Simulation summary

Within DFT (r2SCAN), the (010) surface plane of GaAl₂AsSb₂ (Imm2, No. 44) (6.4 Å film) is found to have a CBM depth below vacuum of 4.80 eV. AlB2-type MgB2 (P6/mmm) was studied in DFT (PBE), where its lattice parameter along the a axis equals 3.076 Å, its unit cell dimension c equals 3.516 Å, its D_calc equals 2.647 g/cm^3, its mean NN distance equals 2.017 Å and its separation of the closest pair of atoms equals 1.776 Å. Experiment gives it a = 3.083, c = 3.52 Å (polycrystal, from 98% crystalline boron) and a density of 2.62 g/cm³ (AlB2 type, powder, directly measured). A neutral arsenic vacancy in NbSiAs (P4/nmm, No. 129) (24-atom cell) was studied in LAK, where its density of electronic states g(E) within roughly 0.4 eV on either side of the Fermi level equals 0.274 states/eV per atom. The (11-20) surface plane of FePt₂Ni₄ (R-3m, No. 166) (5.3 Å film) was studied in SevenNet-l3i5 (machine-learned potential), where its specific surface energy equals 1.91 J/m2. Within DFT (PBE), a neutral aluminum vacancy in aluminum antimonide (Cmc2₁, No. 36) (under -1% of biaxial strain in the (10-10) plane, 32-atom cell, Sb-rich) is found to have an E_form of 2.16 eV. HfTiTa₂Si₈ (Cm, No. 8) was studied in DFT (r2SCAN), where its avg. distance from Ti to its 10 NNs equals 2.674 Å and its avg. distance from Hf to its 10 NNs equals 2.748 Å. The (110) surface plane of AgCd (Pm-3m, No. 221) (14.1 Å film) was studied in PW91, where its workfunction equals 4.14 eV. Within BLYP, an indium dopant on a magnesium site in antifluorite magnesium plumbide (1 in 16) is found to have a density of electronic states g(E) within roughly 0.4 eV on either side of the Fermi level of 0.172 states/eV per atom. Within DFT (PBEsol), the (11-20) surface plane of K₄PtNi (R-3m, No. 166) (10.7 Å film) (remark: doubtful) is found to have a workfunction of 2.15 eV. SnGeO4 (P-421m) was studied in hybrid DFT (HSE06), where its calculated largest eigenvalue gap in the neighborhood of the Fermi level equals 2.861 eV and its calculated energy gap between occupied and unoccupied states equals 2.861 eV. The (11-20) surface of In3Al2P2As3 (R3m) (8.3 Å film) was studied in hybrid DFT (HSE06), where its CBM depth below vacuum equals 3.71 eV. The (11-20) surface plane of MgHgZnTe₃ (P3m1, No. 156) (4.5 Å film) was studied in DFT (PBEsol), where its calculated min. direct gap equals 2.056 eV. Within DFT (LDA), the (100) surface of Al5P4As (I-4) (8.8 Å film) is found to have an ionization energy of 5.21 eV. A neutral native silicon interstitial in SrAg₂Si₂ (I4/mmm, No. 139) (25-atom cell, from the pure elements) was studied in MACE-MPA-0 (machine-learned potential), where its E_form equals 2.40 eV. Within DFT (PBE), a neutral platinum antisite on the silicon site in HfPtSi (Pnma, No. 62) (24-atom cell) is found to have a mean outward displacement of first-shell atoms from the defect site of 0.046 Å and a maximum displacement of a host atom from its unrelaxed position of 0.193 Å. The (11-20) surface of Ga3Al2P5 (R3m) (7.8 Å film) was studied in PET-MAD-S 1.6 (machine-learned potential), where its specific surface energy equals 0.93 J/m2. A neutral As vacancy in GaBAsSb (R3m) (28-atom cell, from the pure elements) was studied in DFT (LDA), where its E_form equals 2.52 eV. Within DFT (PBEsol), Au₄As₅P (Cm, No. 8) is found to have a formation energy from the elements of 0.05 eV atom⁻¹. Within DFT (PBEsol), the (100) surface plane of Fe₃Co₂Ni (Cmmm, No. 65) (7.6 Å film) is found to have a specific surface energy of 2.63 J/m2. Within vdW-DF-cx, the (100) surface plane of CoCu (C2/m, No. 12) (16.2 Å film) is found to have a workfunction of 4.84 eV. The (100) surface plane of VIrO₄ (Cmmm, No. 65) (9.4 Å film) was studied in RPBE (remark: doubtful: it includes the strain energy of another functional's geometry), where its specific surface energy equals 0.83 J/m2. Within LAK, a neutral native boron interstitial in boron nitride (Cmc2₁, No. 36) (under +1.6% of biaxial strain in the (11-20) plane, 32-atom cell) is found to have a total magnetization of the cell of 1 Bohr magnetons and a largest on-site spin moment of 0.419 Bohr magnetons. The (11-20) surface plane of Sn₂SSe (R-3m, No. 166) (8.3 Å film) was studied in DFT (PBEsol), where its mean NN distance equals 2.671 Å, its film thickness (nucleus to nucleus) equals 6.335 Å and its separation of the closest pair of atoms equals 2.634 Å. The (11-20) surface of CaBe2As2 (P-3m1) (7.6 Å film) was studied in DFT (LDA), where its specific surface energy equals 0.86 J/m2. Within DFT (PBE), the (100) surface plane of Pb₅S₂Se₃ (I4/mmm, No. 139) (8.5 Å film) is found to have an ionization energy of 4.52 eV. The (11-20) surface plane of GaAl₃O₆ (R-3, No. 148) (7.3 Å film) was studied in hybrid DFT (HSE06), where its ionization energy equals 8.93 eV. Within DFT (LDA), zircon-type hafnium silicate is found to have a calculated largest eigenvalue gap in the neighborhood of the Fermi level of 5.369 eV and a calculated energy gap between occupied and unoccupied states of 5.369 eV. Measurements on HfSiO4 (amorphous) find a band gap of 6.0 eV. Within DFT (LDA), a neutral lead vacancy in PbGe₃ (P-4m2, No. 115) (32-atom cell, Ge-rich) is found to have an E_form of 2.15 eV. Within PET-OMat-S (machine-learned potential), ZrCuInBi (P4/nmm, No. 129) (remark: without LO-TO splitting) is found to have a highest Γ-point phonon frequency of 173 cm⁻¹. A two-dimensional crystal of Mg₄IBr₇ was studied in DFT (LDA), where its ionization energy equals 6.95 eV. Zn₄Se₃S (P-43m, No. 215) was studied in DFT (PBEsol), where its volume equals 22.2 Å³/atom. A gallium dopant on an aluminum site in ZrNiAl (P-62m, No. 189) (16.7% Ga) was studied in vdW-DF-cx, where its density of electronic states g(E) within roughly 0.4 eV on either side of the Fermi level equals 0.581 states/eV per atom.